According to PBE, the (110) surface of FeCo3 (space group Pmmm) (8.0 Å film) has a net magnetization of 1.86 μB per atom.